Calculated properties

Ga_i in amorphous Ti₄₂C₁₇N₄₁, relaxed from the largest voids, mean over sites by RPBE on r2SCAN geometries (remark: the same calculation in r2SCAN missed its lab check; a learned potential made the glass; single hops understate the barrier to diffusion) -> smallest single-jump activation barrier 0.55 eV, insertion energy at the transition state of the easiest hop, with respect to bulk Ga 1.51 eV
Al_i in amorphous W₃₉Si₂₃N₃₈, relaxed from the largest voids, mean over sites by RPBE on r2SCAN geometries (remark: the same calculation in r2SCAN missed its lab check; a learned potential made the glass; the glass settled further at some sites; single hops understate the barrier to diffusion) -> smallest single-jump activation barrier 1.18 eV, insertion energy at the transition state of the easiest hop, with respect to bulk Al 0.59 eV